DFT results

Ta2Si (space group I4/mcm), +3% biaxial strain in the (001) plane by PET-OMAD-S (machine-learned potential) (remark: without LO-TO splitting) → highest Γ-point phonon frequency 444 cm^-1